DFT results

crystal	space group	case	functional	remark	result
the aqueous equilibrium [Au(H2O)4]³⁺ + C2H2N3⁻ ⇌ [Au(C2H3N3)(OH)(H2O)2]²⁺ + H2O	-	ligand, in any protonation state: 1,2,4-triazole	ωB97M-V/C-PCM//B3LYP-D4 with no outer waters	the same calculation in ωB97M-V/SMD missed its lab check	log10 of the binding constant at 25 °C 64.5
O(2×1)/Mo(110) with threefold-hollow adsorption at θ_O = 0.5	-	C atom (bonded to 3 F and C) of intact adsorbed CF3COOH, surface concentration Γ = 0.89 nm⁻²	PBEsol ΔSCF on r2SCAN+rVV10 geometries	not checked against measurements; at best metastable, as a reacted form is lower	core-level C 1s binding-energy shift (relative to C bonded to 3 F and C in gaseous CF3COOH, after adding the adsorbate-free surface's work function) -1.70 eV
Al	Fm-3m	B step (close-packed, with a triangular microfacet) on the (111) surface, unreconstructed, one layer high, from the vicinal (221) surface with terraces 8.2 Å wide, for the Al atom with 11 neighbours within 3.41 Å	GGA-PBEsol	-	outward displacement from the bulk site (normal to the vicinal surface) 0.08 Å; mean change in its bond lengths from the bulk 0.2 %
N on O's site in amorphous In-Zn oxide (In:Zn = 1:3)	-	mean over sites, Fermi level at the conduction band minimum, against ½N2 and ½O2	r²SCAN	a learned potential made the glass; not checked against measurements, and a related check on crystals missed; a single hole may be bound too weakly	formation energy (charge 0) 4.51 eV
aqueous process yielding the trigonal-bipyramidal anion [HfCl(OH)4]⁻ from the octahedral anion [HfCl(OH)4(H2O)]⁻ (singlet reactant and product)	-	balancing H2O in the liquid state	r2SCAN-D4/SMD//B3LYP-D4 with no outer waters	not checked against measurements	standard Gibbs energy change at 25 °C 8.6 kJ/mol
B in place of one Al atom 1.1 Å below the Al-terminated Al3Ti(110) surface	-	B relaxes off the site	BEEF-vdW on rescaled rev-vdW-DF2 geometries	the same calculation in rev-vdW-DF2 missed its lab check on pure metals	substitution energy (B taken from gaseous BH3 minus 3/2 H2, Al returned to solid Al) 1.17 eV; segregation energy (from the like site 4.0 Å deep, negative if this site is favored) 0.56 eV
adsorbate-free Ir (111) facet	-	surface Ir atom (bonded to H and 9 Ir; 0.1 Å above the adsorbate-free surface's top heavy atom) beside the adsorbed product of the step H2O → OH* + H* (H2O dissociates at a bond to H), surface concentration Γ = 0.98 nm⁻²	r2SCAN on r2SCAN+rVV10 geometries	the product may have lower forms	Bader charge of Ir (ground state) -0.03 e; Bader charge of Ir (with the core hole, counting its charge) -0.21 e
amorphous Al2O3 between TiN(001) electrodes with 5.2 more O per nm²	-	O atom (bonded to 1 Ti at 1.79 Å and 2 Al at 1.93 to 1.97 Å; 3.0 Å from the defect's centre; 1.9 Å into the amorphous Al2O3 from the electrode's outer plane) at O on N's site (in the electrode's outer plane) in a stack	r2SCAN ΔSCF	atoms' shifts narrowly missed their lab check; one small model of the interface; the stack has a lower, rebuilt form; the oxide's binding energies are probably too high	core-level O 1s binding energy (from the Fermi level, calibrated to one measured line) 530.07 eV
gaseous TaF5(PH3)	-	name: pentafluoro(phosphine)tantalum	binary-encounter-Bethe (BEB) theory on Hartree-Fock orbitals with an ωB97M-V threshold	not checked against measurements; Hartree-Fock's electronic state may differ from DFT's	total electron-impact ionization cross section at 100 eV 11.5 Å²; total electron-impact ionization cross section at 200 eV 10.3 Å²; total electron-impact ionization cross section at 500 eV 6.72 Å²; total electron-impact ionization cross section at 1000 eV 4.26 Å²
reaction of H2O2 with SiH(SiH3)2(SiH2OH) in water to give H2O and SiH(SiH3)2(OSiH2OH)	-	un-ionized molecules at 1 M in pure water, without explicit solvation	r2SCAN-D4/SMD//B3LYP-D4	checked against only a few measurements	Gibbs energy of reaction at 25 °C -498.5 kJ/mol
InAl7N8	No. 8	C incorporated on the In sublattice (C_{In}), atomically ordered alloy	HSE	a charge may not be stable; this method missed its lab check on levels	zero phonon line (hole capture at charge 0) 3.87 eV; relaxation energy (hole capture at charge 0) 1.34 eV; mean phonon energy (hole capture at charge 0) 72 meV; lower bound on the Huang Rhys factor (hole capture at charge 0) 18.6; classical barrier to nonradiative capture (hole capture at charge 0) 1.19 eV; emission peak if radiative (hole capture at charge 0) 2.53 eV
reaction cyclo[CH2CH2CH2CHCHCH]* → chd* + H* on Mo/N-terminated β-Mo2N(001)	-	chd: 1,3-cyclohexadiene	rev-vdW-DF2	not checked against measurements	reaction energy (each species adsorbed separately) -0.29 eV
the reaction HN(CH3)2* → N(CH3)2* + H* on Si-terminated MnP-type RhSi(011) (axes b < a < c)	-	-	rev-vdW-DF2	this method missed its lab check	activation barrier from the adsorbed reactant 0.84 eV; energy of the transition state relative to the gas-phase reactant -0.76 eV
In/Cl co-substituted rutile TiO2 (1 Ti-site In and 1 O-site Cl per 8 f.u.)	-	stress-free Cm structure, most stable atomic arrangement found, ideal rutile cell setting (a ≤ b)	DFT-LDA	the same calculation in r2SCAN+rVV10 missed its lab check; the cell is polar, so this may be a frozen ferroelectric's response; undoped rutile TiO2 comes out much too soft	soft-mode frequency along a 37 cm-1; soft-mode frequency along b 37 cm-1; soft-mode frequency along c 138 cm-1; soft-mode share of the ionic permittivity along a 0.49; soft-mode share of the ionic permittivity along b 0.41; soft-mode share of the ionic permittivity along c 0.21
the aqueous cleavage of the As-O bond of As(OH)2-OAs(OH)2 (a cluster model of the native oxide of a III-V compound of As) by HF with H3O⁺	-	3 further explicit waters, etchant at 1 mol/L, its parts already together, direct path with no adduct	ωB97M-V/SMD//B3LYP-D4	this method missed its lab check	electronic energy of the reactant complex relative to the separated reactants -53.5 kJ/mol; electronic energy of the transition state relative to the separated reactants (As-F forms, As-O breaks and 2 H transfers) -6.3 kJ/mol; electronic energy of the product complex relative to the separated reactants -74.7 kJ/mol
3C-SiC	-	Al in an interstitial position (Al_{i}), +3 charge state, 1 × 10²⁰ defects per cm³, excluding phonon scattering by free carriers	r2SCAN + T-matrix and Boltzmann transport	this method missed its lab check on dopants that give free carriers; the defect's scattering is probably a little low; may not be converged in the phonon mesh	reduction of the lattice thermal conductivity at 300 K 43 %; added thermal resistivity at 300 K 1.5 m K/kW